Simulation summary

When a Pt–As defect pair (Pt<sub>Si</sub>–As<sub>Si</sub>) in Si (charge 0, spin 1/2, about Cs symmetry, nucleus: Si with 1 Pt at 2.33 Å and 3 Si at 2.33 to 2.40 Å, 2.33 Å from the atom with the most spin, mean of 2 alike) is calculated with hybrid DFT (HSE06) (remark: the isotropic part lacks core polarization), the isotropic ²⁹Si hyperfine coupling a is -93.7 MHz and the axial ²⁹Si hyperfine coupling b (A∥ = a + 2b) is -16.8 MHz.